the reaction PF* → F* + P* on Si-terminated IrSi(011) (axes b < a < c) by harmonic transition-state theory on r2SCAN+rVV10//rev-vdW-DF2 (remark: the same calculation in rev-vdW-DF2 missed its lab check on barriers) -> log10 of the rate constant of the forward reaction in s⁻¹ at 200 °C 10.0, log10 of the rate constant of the forward reaction in s⁻¹ at 300 °C 10.5, log10 of the rate constant of the forward reaction in s⁻¹ at 400 °C 10.8, log₁₀(k_−1/s⁻¹), reverse step, per site with θ = 1 for each reacting adsorbate, T = 300 °C 0.1
freestanding (111)-oriented HfO2 thin film 5 cation layers thick, cut from the ferroelectric orthorhombic Pca2_1 phase, polar c axis, F⁻ adsorption on the positive face and F-for-O substitution on the negative face, 1 of each per 45 Å² surface cell by r2SCAN+rVV10 (remark: not checked against measurements) -> average metal–oxygen bond distance for O bonded to 4 cations at the negatively poled surface 2.17 Å, mean net atomic charge from Bader analysis for oxygen bonded to 4 cations on the face at the negative end of the polarisation -1.33 e
amorphous SiO2 with 4.1 OH per nm², reaction benzotriazole → C6H4N3* + H* (by N-H scission, opening one of the surface's Si-O bonds), 1.45 nm² cell by optB88-vdW//r2SCAN+rVV10 (remark: not checked against measurements; one patch of a glass that a learned potential made; the slab has a lower form) -> E(adsorbed products) − E(separated reactants) -0.62 eV
Al3Ni (space group Pnma), point defect Ni_i by RPBE + dilute-defect thermodynamics (remark: not checked against measurements) -> E_f,eff (low T, stoichiometric composition) 1.11 eV
bulk solid MnCl2 (space group R-3m), etch reaction MnCl2(s) + 2 Hacac(g) → Mn(acac)2(g) + 2 HCl(g) by r2SCAN+rVV10 -> overall ΔE per removed atom 2.14 eV
low-density amorphous InGaZnO4 (5.24 g/cm³), In atom (neighbours O at 2.05, 2.09, 2.13, 2.16 and 2.27 Å; nearest metal Ga at 2.88 Å; 3.35 Å from the defect) at an O vacancy holding two H (charge +1; as two H on metals; the missing O was bonded to 2 Ga and 2 Zn; nearest metals Ga at 1.8 Å, Zn at 2.1 Å, Ga at 2.7 Å, Zn at 3.0 Å and Zn at 3.6 Å) by r2SCAN (remark: a learned potential made the glass; the structure isn't a minimum in HSE06; this form is never the stable one in HSE06) -> integrated s spin density within the atom's PAW sphere -0.001 electrons, p spin population ρp inside the atom's PAW sphere -0.002 electrons, d spin density integrated over the atom's PAW sphere 0.000 electrons
N-doped 4H-SiC (P6₃mc, 0.781% of C sites substituted, 3.8×10²⁰ cm⁻³), periodic supercell, dopant charge state q = 0, h site next to 4 Si, undoped r2SCAN cell parameters, site point group 3m, SOC not included by r2SCAN (remark: not checked against measurements; another form is close in energy, and other methods may prefer it) -> Fermi level relative to the conduction band minimum of the undoped host at the same electron concentration with a jellium background 0.212 eV
zinc-blende GaAs (space group F-43m), Cl on As's site, charge 0, atom: As with 4 Ga at 2.46 to 2.79 Å, 3.8 Å from the defect by r2SCAN ΔSCF (remark: such values missed their lab check; one k-point can split like atoms by about 0.3 eV) -> ΔBE(As 3d) vs. defect-free bulk -0.15 eV, initial-state contribution to the As 3d core-level shift relative to the perfect crystal -0.05 eV, screening contribution to the As 3d binding-energy shift with respect to the pristine crystal -0.10 eV